According to GFN1-xTB (tight binding), ordered In0.75Al0.125Ga0.125N (space group Cm, #8) has a shear modulus (Hill average) of 32.71 GPa, a Young's modulus (Hill average) of 86.52 GPa, a highest zone-centre vibration of the computed cell of 471.1 cm⁻¹, an energy of mixing from In3GaN4 and In3AlN4 in the Cm structure of -5.434 meV/atom, a Poisson's ratio (Hill average) of 0.323 and a Vickers hardness (empirical estimate) of 4.939 GPa.